DFT results

| Crystal | System | Method | Remark | Result |
|---|---|---|---|---|
| Ga on Si's site near the interface of SiO2 on the polar faces of GaN | 5.7 Å into the amorphous SiO2 from interface 2, the N face, (000-1), of GaN against SiO2, at a site bonded to 4 O | DFT-HSE06 | one site in one model; this method missed its lab check | 0/-1 CTL relative to the GaN VBM 0.58 eV; trap depth below the GaN conduction band edge, 0/-1 transition 2.63 eV; ε(0/-1) − E_VBM, a-SiO2 1.61 eV; CTL (0/-1) depth below the a-SiO2 CBM 5.86 eV |
| a Ga vacancy near the interface of pseudomorphic Al0.25Ga0.75N on GaN(0001) | 1.0 Å into the Al0.25Ga0.75N from interface 2, the N face, (000-1), of GaN against Al0.25Ga0.75N, at a site bonded to 4 N | DFT-HSE06 | one site in one model; a metastable level; the defect moves or rebonds away from this site; not converged with the cell's size; this method missed its lab check | +3/+2 CTL relative to the GaN VBM 1.01 eV; trap depth below the GaN conduction band edge, +3/+2 transition 2.20 eV; +3/+2 CTL relative to the Al0.25Ga0.75N VBM 1.23 eV; trap depth below the Al0.25Ga0.75N conduction band edge, +3/+2 transition 2.49 eV |
| N vacancy with added H near the interface of Si3N4 on the polar faces of GaN | 1.4 Å into the GaN from interface 1, the Ga face, (0001), of GaN against Si3N4 | TASK | one site in one model; one charge is only metastable; the glass itself may hold the carrier; the passivant doesn't stay bonded at the defect; its depth differs with its charge; the same calculation in HSE06 missed its lab check | +4/+3 CTL relative to the GaN VBM -0.28 eV; +4/+2 CTL relative to the GaN VBM -0.41 eV |
| an O vacancy near the interface of HfO2 on GaN(0001) | 3.5 Å into the amorphous HfO2 from interface 2, the N face, (000-1), of GaN against HfO2, at a site bonded to 4 Hf | TASK | one site in one model; one charge is only metastable; the glass itself may hold the carrier; includes a wider rearrangement of the stack; a nearby site is lower; a lower state of another sort isn't counted; not converged with the cell's size; a lower structure may be missing; the same calculation in HSE06 missed its lab check | +2/0 CTL relative to the GaN VBM 3.63 eV |
| near-interface Ga vacancy, Al2SiO5 on (0001) GaN | 6.1 Å into the GaN from interface 1, the Ga face, (0001), of GaN against Al2SiO5, at a site bonded to 4 N | TASK | one site in one model; a metastable level in HSE06; a broken-symmetry spin state; the same calculation in HSE06 missed its lab check | +1/0 CTL relative to the GaN VBM 0.09 eV |
| N at the O site near the GaN(0001) interface with Al2O3 on top | 1.1 Å into the amorphous Al2O3 from interface 1, the Ga face, (0001), of GaN against Al2O3, at a site bonded to 2 Al + 1 Ga | DFT-HSE06 | one site in one model; one charge is only metastable; the glass itself may hold the carrier; includes a wider rearrangement of the stack; its depth differs with its charge; this method missed its lab check | +1/0 CTL relative to the GaN VBM -0.52 eV; trap depth below the GaN conduction band edge, +1/0 transition 3.73 eV; ε(+1/0) − E_VBM, a-Al2O3 0.03 eV; CTL (+1/0) depth below the a-Al2O3 CBM 5.41 eV |